First-principles data

Compound; Symmetry; Case; Theory; Remark; Result
gas-phase reaction Pt(CH3)2(cod) + TiCl4 → Pt(CH3)Cl(cod) + Ti(CH3)Cl3; -; cod: 1,5-cyclooctadiene; PBE0-D3(BJ)//ωB97X-D3(BJ); not checked against measurements; activation enthalpy ΔH‡ at 298 K for the singlet pathway from isolated reactants 55.2 kJ mol⁻¹
TaB2; #191; vanadium-for-tantalum substitution; optB86b-vdW on r2SCAN geometries; not checked against measurements; solution energy of V relative to bulk V and bulk Ta -0.21 eV
Ge-I; -; point defect Co_{Ge}, at the measured lattice, charge -1, spin 1, about C3v symmetry, nucleus: Co with 4 Ge at 2.36 to 2.39 Å, part of the defect and with the most spin; PBEsol on HSE06 geometries; "not checked against measurements; a mean over unlike nuclei or directions; sensitive to the k-mesh; rough, as it's sensitive to the k-mesh"; ⁵⁹Co nuclear quadrupole coupling constant 31.3 MHz
aqueous cleavage of the Hf-N bond of Hf(NH2)3-NHHf(NH2)3 (a cluster model of a nitrogen-rich nitride of Hf) by HF2⁻; -; 3 additional explicit water molecules, 1 M etchant, pathway in which the metal first binds the incoming group; B3LYP-D4/C-PCM; "this method missed its lab check; the metal has fewer neighbors than in many solids, so may react far more easily than its film; the metal may hold too few waters; ωB97M-V's barriers on metals are below measured ones; forms with a further bridge, which can be much lower, were left out"; rise in G at 25 °C evaluated between the same two points as the ωB97M-V barrier 41.5 kJ mol⁻¹
reaction CHC* → CH* + C* on Al-terminated D023-ZrAl3(110); -; -; optB88-vdW//rev-vdW-DF2; "the same calculation in rev-vdW-DF2 missed its lab check; the saddle has no imaginary mode on a rigid slab"; ETS − EIS, with the adsorbed reactant as initial state 1.16 eV
Pt(111) with adsorbed CF; -; -; rev-vdW-DF2; -; "d_min(C–Pt), adsorbate C to surface Pt 2.00 Å; C-F bond length of the adsorbed species 1.33 Å"
Rh; Fm-3m; cleavage through a sheet of Pb on Rh sites in the (111) plane, 4.0 Pb per nm² or 1 per 4 primitive cells of the plane, neutral cell, cut between atomic planes 2.19 Å apart, with Pb on the relaxed surface after cleaving; DFT (r2SCAN); r2SCAN probably overstates the clean faces' magnetism; "partial charge on lead from Bader analysis 0.48 e; minimum Pb-Rh distance 2.808 Å; Pb height above the topmost host atom 0.82 Å"
polar o-HfO2 co-doped on the cation sublattice with Ba (3.12%) and Ta (6.25%); -; cell relaxed to zero stress, single Hf29Ta2BaO64 SQS, all units switched together via the tetragonal structure; DFT-PBEsol; not checked against measurements; "transition-state energy for polarization switching, relative to the initial polar state 65.6 meV per formula unit; ΔE between final and initial polarization states, E_final − E_initial, with dopants kept on their original sites -6.7 meV per formula unit; half the switched polarization along c 54.1 μC cm⁻²"
solid Os(C7H7O)(C5H5) (C7H7O has SMILES CC([O-])=C1C=CC=C1); -; molecular crystal, space group P21/c, 4 formula units per primitive cell, hypothetical packing copied from the Ru analogue; rev-vdW-DF2; "this method missed its lab check on differences between like compounds; this functional's sublimation energies depend on the pseudopotentials"; "static sublimation energy without vibrational contributions 115.8 kJ mol⁻¹; heat of sublimation at 298 K 109.5 kJ mol⁻¹; ΔE (crystal → unrelaxed gas-phase molecules) 120.2 kJ mol⁻¹; single-molecule energy change on optimisation in vacuo from the solid-state geometry -4.4 kJ mol⁻¹"
MgO; #225; Ti_{Mg}–B_{Mg} complex, most stable geometry for each charge state; DD-r2SCAN; not checked against measurements; "charge-state +2 relaxation volume, Fermi level pinned to the valence band edge 5.4 Å3; ΔV_rel (q = +2, EF = EC) 26.1 Å3"
ordinary C–C bond in the vicinity of the interface of SiO2 with the polar surfaces of 4H-SiC (model 4); -; 1.1 Å into the 4H-SiC from interface 1, the Si face, (0001), of 4H-SiC against SiO2, total charge 0, reaction: C-C + H2S → C-SH + H-C; RPBE + transition-state theory with a kT/h prefactor; "one path at one site in one model; an end point may not be fully relaxed; more than one step, with one saddle converged; not checked against measurements"; "base-10 logarithm of the zero-point-corrected forward rate in s⁻¹ at 125 °C -23.2; base-10 logarithm of the zero-point-corrected forward rate in s⁻¹ at 400 °C -8.2"
monoclinic HfO2; #14; F_{i}–Ti_{Hf} complex, in the q = -1 charge state; DFT (r2SCAN); -; "Bader charge of one O atom 1.3 Å from the defect center -1.21 e; Bader charge of one O atom 2.0 Å from the defect center -1.32 e; Bader charge of one O atom 2.1 Å from the defect center -1.32 e; Bader charge of one O atom 2.2 Å from the defect center -1.23 e; Bader charge of one Hf atom 2.2 Å from the defect center 2.67 e; Bader charge of one Hf atom 2.3 Å from the defect center 2.67 e"
(-111) face of bare monoclinic ZrO2; -; ordered monolayer of the alcohol C8H18O (R-OH → RO* + H*, R = octyl, H* on a surface anion); rev-vdW-DF2; "not checked against measurements; a small difference, which magnifies errors; at one density or more, protons moved, so the layer isn't quite the equation's product"; incremental reaction energy per added molecule (2.25 → 4.51 nm⁻², negative if exothermic) -1.6 eV
HfO2-covered Si(001); -; "O atom (bonded to 3 Hf at 1.98 to 2.27 Å; 3.7 Å from the defect's centre; 2.1 Å into the amorphous HfO2 from the interface) at an O vacancy (charge +2; 2.7 Å into the amorphous HfO2 from the interface) in a stack"; hybrid DFT (HSE06); "one small model of the interface; includes a wider rearrangement of the stack; atoms move off their sites"; q_IAO(O) in the ground state -0.73 e
a (111) superlattice of rock-salt MgO and BeO; -; 4 and 2 cation planes in turn, stress-free, space group P21/m, pseudocubic axes a ≤ b ≤ c, single domain at 0 K and fixed strain; DFT-PBEsol; "not checked against measurements; r2SCAN+rVV10 misses the rise in permittivity seen in real (Be,Mg)O films"; "lowest principal value of the static dielectric constant κ 7.72; intermediate principal static dielectric constant 8.85; highest principal value of the static permittivity tensor 11.4"
N on Si's site near the interface of nitrided SiO2 on Si(001); -; 4.2 Å into the Si from interface 1; TASK; "one site in one model; one charge is only metastable; the same calculation in HSE06 missed its lab check"; (+1/0) charge transition level above the Si VBM -0.23 eV